First-principles data

[r2SCAN] Li5N in C2/m: density ρ = 0.83 g/cm3, formation energy with respect to competing phases = 70 meV/atom, cohesive energy per atom = 2.34 eV atom⁻¹, density of states at the Fermi level = 0.18 per eV per atom
[r2SCAN+U+rVV10] CoSn2O6 in P-3m1 (remark: the magnetic order is undecided): largest atom-resolved magnetic moment = 1.69 Bohr magnetons, spontaneous magnetization = 0.11 T, energetic preference for ferromagnetism over the lowest-lying alternative ordering = 0.0 meV per magnetic atom
[r2SCAN] CrPt in C2/m, #12: density ρ = 13.89 g/cm3, formation energy with respect to competing phases = 229 meV/atom, cohesive energy per atom = 4.83 eV atom⁻¹, density of states at the Fermi level = 0.72 per eV per atom
[r2SCAN] Zn3CoTaN4 in Pm, #6: formation enthalpy = -0.41 eV atom⁻¹
[r2SCAN] Ca3Zn2O5 in Pbam, #55: formation enthalpy = -2.52 eV atom⁻¹
[r2SCAN+rVV10] ScTeI7 in P-1: atomic volume = 40.0 Å³ per atom
[r2SCAN] Nb2Cr4C3 in P-3m1, #164: largest atom-resolved magnetic moment = 1.63 Bohr magnetons, spontaneous magnetization = 0.00 T, absolute spin polarisation at the Fermi level = 0.00 %, energetic preference for ferromagnetism over the lowest-lying alternative ordering = -71 meV per magnetic atom
[r2SCAN+rVV10] ZrMo2O7 in P-1: largest atom-resolved magnetic moment = 0.56 Bohr magnetons, spontaneous magnetization = 0.00 T, absolute spin polarisation at the Fermi level = 0.00 %, energetic preference for ferromagnetism over the lowest-lying alternative ordering = -13 meV per magnetic atom